P4S9 in P21/c, -1% uniaxial strain along [100]
functional: r²SCAN+D3(BJ)
remark: doubtful
directionally averaged hole effective mass (harmonic mean): 2.784 m₀